{"compound": "monoclinic Cs₃Nd₂ScTe₆", "space_group": "C2/m", "method": "r2SCAN+rVV10", "electron band mass [mₑ]": 0.54}
{"compound": "tetragonal RbIBr", "space_group": "I4/mmm", "method": "r2SCAN+rVV10", "electron band mass [mₑ]": 0.83}
{"compound": "C12H12HoNaO12", "space_group": "C2221", "method": "r2SCAN+rVV10", "electron band mass [mₑ]": 3.50}
{"compound": "tetragonal Cu₂NiPS₄", "space_group": "I-4", "method": "r2SCAN", "electron band mass [mₑ]": 3.10}
{"compound": "C24H16CoN10Se2", "space_group": "P-1", "method": "r2SCAN+rVV10", "electron band mass [mₑ]": 9.40}
{"compound": "orthorhombic MgCrBO₄", "space_group": "Pnma", "method": "r2SCAN+U", "electron band mass [mₑ]": 8.20}
{"compound": "tetragonal CsCaBr₃ (caesium calcium bromide)", "space_group": "I4/mcm", "method": "r2SCAN+rVV10", "electron band mass [mₑ]": 0.48}
{"compound": "monoclinic Sb₃O₄F", "space_group": "P2₁/c", "method": "r2SCAN", "electron band mass [mₑ]": 1.70}
{"compound": "C8H9NO2S", "space_group": "P-1", "method": "r2SCAN+rVV10", "electron band mass [mₑ]": 3.60}
{"compound": "trigonal MnTiTeO₆", "space_group": "P-31c", "method": "r2SCAN+U", "electron band mass [mₑ]": 1.20}
{"compound": "monoclinic Ca₂MnSnCl₈", "space_group": "P2/m", "method": "r2SCAN+U+rVV10", "electron band mass [mₑ]": 1.40}
{"compound": "monoclinic SrPb₂O₂Cl₂", "space_group": "C2/m", "method": "r2SCAN+rVV10", "electron band mass [mₑ]": 0.61}
{"compound": "La2ZrO5", "space_group": "Pnma", "method": "r2SCAN", "electron band mass [mₑ]": 2.60}
{"compound": "tetragonal CsTbSe₄", "space_group": "P4/nbm", "method": "r2SCAN+rVV10", "electron band mass [mₑ]": 0.49}
{"compound": "orthorhombic InAl₄Sb₅", "space_group": "Imm2", "method": "r2SCAN+rVV10", "electron band mass [mₑ]": 0.35}
{"compound": "C12H14BiBr5N2", "space_group": "P21", "method": "r2SCAN+rVV10", "electron band mass [mₑ]": 4.10}
{"compound": "cubic MoF₃ (molybdenum(III) fluoride)", "space_group": "Pm-3m", "method": "r2SCAN+U", "electron band mass [mₑ]": 0.83}
{"compound": "Al4SnTe7", "space_group": "Pmn21", "method": "r2SCAN+rVV10", "electron band mass [mₑ]": 0.91}
{"compound": "cubic CsRb₃Br₄", "space_group": "Pm-3m", "method": "r2SCAN+rVV10", "electron band mass [mₑ]": 0.39}
{"compound": "monoclinic La₂AgP₂O", "space_group": "C2/m", "method": "r2SCAN", "electron band mass [mₑ]": 0.45}
{"compound": "monoclinic Rb₂LaYSe₄", "space_group": "P2/m", "method": "r2SCAN+rVV10", "electron band mass [mₑ]": 0.63}
{"compound": "monoclinic C₁₀H₆N₂S₂", "space_group": "C2/c", "method": "r2SCAN+rVV10", "electron band mass [mₑ]": 1.00}
{"compound": "monoclinic Sr₃PtGa₁₀O₂₀", "space_group": "C2/m", "method": "r2SCAN", "electron band mass [mₑ]": 0.37}
{"compound": "orthorhombic RbYHgS₃", "space_group": "Cmcm", "method": "r2SCAN+rVV10", "electron band mass [mₑ]": 0.37}